PBEsol gives atomic silicon adsorbed on the (0001) surface of hexagonal Ru in P6<sub>3</sub>/mmc (unreconstructed, with the A step (close-packed, with a square microfacet), on the vicinal (01-19) surface with terraces 10.5 Å wide on average, between A and B steps in turn, one Si per 8.1 Å of step, with Si at the step, bonded to 2 Ru of the step's foot, 2 Ru of the step's edge and 1 Ru of the terrace) (remark: converged only to about 0.04 eV) a WF shift vs. the pristine surface of 0.04 eV.
ωB97M-V/SMD//B3LYP-D4 predicts that the first transition state in the aqueous cleavage of the Si-Ge bond of SiH3-GeH3 (a cluster model of SiGe) by F⁻ with NH4⁺ (3 further explicit waters, etchant at 1 mol/L, its parts already together, associative path; at this point: Si-F forms) has a Si-Ge Wiberg bond order (bond to the leaving group) of 0.92, an intrinsic atomic orbital (IAO) charge on the Si center of 0.55 e, an IAO charge on the leaving Ge of 0.13 e and a WBI(Si–F, forming) of 0.12.
harmonic transition-state theory on RPBE//rev-vdW-DF2 predicts that the reaction TaH2(NH2)Cp2* → TaH(NH2)Cp2* + H* on N-terminated ε-TaN(10-11) (remark: an adsorbate's ring lies on the surface, and has nearly left its metal; an H atom lies under the surface at this top, so a lower path may exist) has a log10 k<sub>b</sub> (s⁻¹ per site, unit coverages) at 300 °C of 4.6.
ωB97M-V/C-PCM//B3LYP-D4 predicts that the aqueous oxidation of the Si-Si bond of Si(SiH3)2F-SiH3 (a cluster model of silicon) by peracetic acid with HF (3 further explicit waters, etchant at 1 mol/L, its parts already together, multistep oxidation) (remark: this method missed its lab check; in ωB97M-V/SMD it lies below a neighboring minimum, so is no barrier from that side) has a ΔG‡(TS1) vs. separated reactants (Si–O formation + H transfer, 25 °C) of 43.7 kJ mol⁻¹.
LAK ΔSCF on r2SCAN geometries predicts that a Zn atom (neighbours O at 1.86, 1.93, 2.01 and 2.48 Å; nearest metal Zn at 2.79 Å) in In-Zn-O in the amorphous phase (In:Zn at. ratio 1:3) (defect-free, quenched sample 7) (remark: not checked against measurements; a learned potential made the glass) has a Zn 2p XPS binding energy shift vs. the mean over Zn atoms in the defect-free film of 0.62 eV.
HSE06 on r2SCAN geometries predicts that an O atom (bonded to 1 Ga and 3 Zn; 3.06 Å from the defect) at an O vacancy holding one H (charge -1; as H on metal; the missing O was bonded to 4 In; nearest metals In at 1.7 Å, In at 1.8 Å, In at 2.2 Å, In at 2.4 Å and Zn at 3.2 Å) in a-InGaZnO (In:Ga:Zn = 5:1:3) (remark: such values missed their lab check; a learned potential made the glass; it may ionize in a larger cell; metals trap two of the electrons, and in HSE06 such forms are almost never as stable as charge +1) has a ¹⁷O C_Q of -1.56 MHz.
PBEsol ΔSCF on r2SCAN+rVV10 geometries gives a Cl atom (bonded to W) of intact adsorbed WCl5 on NiSi(010) (clean surface, Pnma indexing, b = shortest axis) (coverage 0.89 per nm²) (remark: its lab check passed, but had no case like this; the thin slab distorts; the surface is metastable, as it has a lower form; at best metastable, as a reacted form is lower; a charge-transfer final state, so the main line may lie higher) a BE(Cl 2p3/2) relative to the Fermi edge with single-line experimental calibration of 197.85 eV.
CCSD(T)//ωB97X-D3(BJ) predicts that the gas-phase dissociative ionization e⁻ + TeMe(NiPr2) → Te(NiPr2) + CH3⁺ + 2 e⁻ (remark: not checked against measurements) has a 0 K thermochemical threshold energy of 11.83 eV.
r2SCAN+rVV10 on rescaled PBEsol geometries gives a foreign In atom on the (111) crystal face of cubic Co in Fm-3m (unreconstructed, with the B step (close-packed, with a triangular microfacet), on the vicinal (332) surface with terraces 11.3 Å wide, one In per 7.3 Å of step, relative to In in place of a top-layer Co atom in the terrace's middle) (remark: not checked against measurements) a site energy for substitution of a step-edge Co atom of -0.38 eV, a relative energy of the solute on a first-layer Co lattice site at the base of the step of 1.53 eV, a site energy E<sub>site</sub> as an adatom attached to the step edge (bulk reference for the extra host Co atom) of -0.17 eV and a site energy as a terrace adatom (extra Co atom referenced to the bulk) of 0.32 eV.
scalar-relativistic r2SCAN predicts that an isolated pair of neutral Re and Os atoms (lowest electronic state found, positive if the Os end is positive) has a dipole moment μ at an interatomic distance of 0.45 Å of -0.35 D, a dipole moment μ at an interatomic distance of 0.5 Å of -0.25 D, a dipole moment μ at an interatomic distance of 0.6 Å of -0.89 D, a dipole moment μ at an interatomic distance of 0.7 Å of 0.02 D, a dipole moment μ at an interatomic distance of 0.8 Å of -1.55 D and a dipole moment μ at an interatomic distance of 0.9 Å of -0.92 D.
HSE06 predicts that the Au<sub>Ga</sub> defect in monoclinic InGaZnO<sub>4</sub> in P2/m (Ga and Zn ordered in rows, charge -1, spin 1/2, about Cs symmetry, nucleus: O with 1 Au at 2.07 Å and 3 In at 2.17 to 2.21 Å, 2.07 Å from the atom with the most spin) has a ¹⁷O isotropic hyperfine coupling constant of -41.4 MHz, an anisotropic part b of the ¹⁷O hyperfine interaction (A∥ = a<sub>iso</sub> + 2b) of -12.7 MHz, an oxygen-17 quadrupole coupling constant (QCC) of -3.23 MHz, an asymmetry of the EFG tensor of 0.03, a local spin population from Voronoi analysis of 0.078 electrons and an integrated s spin density inside the atomic PAW sphere of 0.005 electrons.
PBEsol on HSE06 geometries predicts that the Zr<sub>Si</sub>–Li<sub>i</sub> center in alpha-quartz SiO<sub>2</sub> in P3<sub>2</sub>21 (charge 0, spin 1/2, about C2 symmetry, nucleus: O with 2 Si at 1.62 Å, 3.51 Å from the atom with the most spin, mean of 2 alike) has a ¹⁷O isotropic hyperfine coupling constant of -5.91 MHz, an anisotropic part b of the ¹⁷O hyperfine interaction (A∥ = a<sub>iso</sub> + 2b) of -0.42 MHz, an oxygen-17 quadrupole coupling constant (QCC) of -5.19 MHz and a local spin population from Voronoi analysis of 0.008 electrons.